| compound | symmetry | system | functional | remark | result |
|---|---|---|---|---|---|
| ordered Hf<sub>0.5</sub>Zr<sub>0.5</sub>ScGa<sub>2</sub>Sb<sub>2</sub> | I4mm | - | r2SCAN-L | - | DOS near E<sub>F</sub> (about ±0.4 eV) 0.537 states/eV per atom; ΔE<sub>mix</sub> vs. I4mm HfSc<sub>3</sub>Ga<sub>4</sub>Sb<sub>4</sub> and I4mm HfZr<sub>3</sub>Ga<sub>4</sub>Sb<sub>4</sub> 18.05 meV atom⁻¹ |
| Co<sub>4</sub>Cu<sub>4</sub>MnNiPt<sub>2</sub> | I4/mmm | - | PBEsol+SOC | - | DOS near E<sub>F</sub> (about ±0.4 eV) 0.983 states/eV per atom; maximum atom-resolved spin moment 3.544 Bohr magnetons; largest orbital moment magnitude on any atom 0.104 Bohr magnetons |
| CrGeSn | I4mm | - | PBEsol | doubtful: it relaxed to a cell whose proportions differ from the given one's by over 8% | DOS near E<sub>F</sub> (about ±0.4 eV) 0.541 states/eV per atom; Γ-point frequency of the computational cell's topmost phonon branch 272.5 cm^-1; ΔE<sub>mix</sub> vs. I4/mmm CrSn<sub>2</sub> and I4/mmm CrGe<sub>2</sub> 13.57 meV atom⁻¹ |
| HfS<sub>8</sub>SnV<sub>2</sub> | P2/m | with the lattice vectors of SnHfNb<sub>2</sub>S<sub>8</sub> | r2SCAN+D3(BJ) | - | DOS near E<sub>F</sub> (about ±0.4 eV) 0.394 states/eV per atom; spin polarization P close to the Fermi level 76.42 %; maximum atom-resolved spin moment 1.262 Bohr magnetons |
| CCrN<sub>2</sub>Nb<sub>2</sub> | Immm | (010) in-plane biaxial strain of -1.5% | HSE06 | - | DOS near E<sub>F</sub> (about ±0.4 eV) 0.288 states/eV per atom; maximum atom-resolved spin moment 2.501 Bohr magnetons; mean biaxial stress (tension positive) -11.69 GPa |
| GeMoNi | Pnma | - | r²SCAN | - | DOS near E<sub>F</sub> (about ±0.4 eV) 0.651 states/eV per atom |
| Al<sub>5</sub>GaN<sub>5</sub>P | P3m1 | (0001) in-plane biaxial strain of +1% | HSE12 | - | DOS near E<sub>F</sub> (about ±0.4 eV) 0.030 states/eV per atom |
| AgAuBi<sub>6</sub>Sn<sub>4</sub> | P1 | - | HISS | - | DOS near E<sub>F</sub> (about ±0.4 eV) 0.119 states/eV per atom; ΔE<sub>mix</sub> vs. Cc AgSn<sub>2</sub>Bi<sub>3</sub> and Cc AuSn<sub>2</sub>Bi<sub>3</sub> 0.712 meV atom⁻¹ |
| Ca<sub>2</sub>InNi | P4/mmm | - | PBEsol | - | DOS near E<sub>F</sub> (about ±0.4 eV) 0.652 states/eV per atom; Γ-point frequency of the computational cell's topmost phonon branch 211.3 cm^-1 |
| LaPt2Au | C2/m | - | WC | - | DOS near E<sub>F</sub> (about ±0.4 eV) 0.363 states/eV per atom |
| O<sub>4</sub>W<sub>2</sub>Zn | Fd-3m | (111) in-plane biaxial strain of -0.75% | r2SCAN+SOC | - | DOS near E<sub>F</sub> (about ±0.4 eV) 0.388 states/eV per atom |
| ordered Nb<sub>2</sub>Te<sub>0.5</sub>Se<sub>0.5</sub> | Imma | - | rVV10 | - | DOS near E<sub>F</sub> (about ±0.4 eV) 0.646 states/eV per atom; Hill shear modulus 27.08 GPa; Hill-averaged Young's modulus 71.36 GPa; Γ-point frequency of the computational cell's topmost phonon branch 249.4 cm^-1; ΔE<sub>mix</sub> vs. P4/nmm Nb<sub>2</sub>Se and P4/nmm Nb<sub>2</sub>Te -2.433 meV atom⁻¹; polycrystalline Poisson's ratio ν (Hill average) 0.318 |
| CuGaNi<sub>3</sub>Zr | R3m | - | WC | - | DOS near E<sub>F</sub> (about ±0.4 eV) 0.718 states/eV per atom |
| CHf<sub>6</sub>NO | P312 | - | HISS | - | DOS near E<sub>F</sub> (about ±0.4 eV) 0.489 states/eV per atom; ΔE<sub>mix</sub> vs. P-31m Hf<sub>6</sub>N<sub>2</sub>O and P-31m Hf<sub>6</sub>C<sub>2</sub>O 0.538 meV atom⁻¹ |
| Nb4S3Se5 | P3m1 | +2.4% uniaxial strain along [1-100], other dimensions held | r2SCAN+rVV10 | - | DOS near E<sub>F</sub> (about ±0.4 eV) 0.711 states/eV per atom |
| Cu<sub>2</sub>Hg<sub>2</sub>La | Fmmm | - | HSE06 | - | DOS near E<sub>F</sub> (about ±0.4 eV) 0.512 states/eV per atom |
| AgCuSi<sub>2</sub>Sr | F222 | - | vdW-DF-cx | - | DOS near E<sub>F</sub> (about ±0.4 eV) 0.321 states/eV per atom |
| NbCu | P2/m | - | PBEsol | - | DOS near E<sub>F</sub> (about ±0.4 eV) 0.822 states/eV per atom; Γ-point frequency of the computational cell's topmost phonon branch 281.2 cm^-1 |
| Mo<sub>2</sub>O<sub>8</sub>W | P-3m1 | (0001) in-plane biaxial strain of -1.5% | vdW-DF-cx | - | DOS near E<sub>F</sub> (about ±0.4 eV) 0.274 states/eV per atom; E<sub>strained</sub> − E<sub>unstrained</sub> 2.125 meV atom⁻¹; mean biaxial stress (tension positive) -1.605 GPa |
| LiMg3Ge8 | R-3m | - | HSE06 | - | DOS near E<sub>F</sub> (about ±0.4 eV) 0.129 states/eV per atom |
| BaSr3N4Cl2 | P1 | - | r2SCAN+D3(BJ)-ATM | - | DOS near E<sub>F</sub> (about ±0.4 eV) 0.381 states/eV per atom; ΔE<sub>mix</sub> vs. C2/c Sr<sub>2</sub>N<sub>2</sub>Cl and C2/c Ba<sub>2</sub>N<sub>2</sub>Cl 8.242 meV atom⁻¹ |
| ordered Zr<sub>0.75</sub>Ti<sub>0.25</sub>Se<sub>2</sub> | R-3m | - | rVV10 | doubtful | DOS near E<sub>F</sub> (about ±0.4 eV) 0.201 states/eV per atom |
| In<sub>3</sub>Pt<sub>2</sub> | C2/m | - | vdW-DF2 | - | DOS near E<sub>F</sub> (about ±0.4 eV) 0.265 states/eV per atom |
| Bi<sub>6</sub>LaLu<sub>2</sub>Y<sub>3</sub> | C2/m | - | HSE06 | - | DOS near E<sub>F</sub> (about ±0.4 eV) 0.105 states/eV per atom; ΔE<sub>mix</sub> vs. R-3m LaYBi<sub>2</sub> and R-3m LuYBi<sub>2</sub> 9.476 meV atom⁻¹ |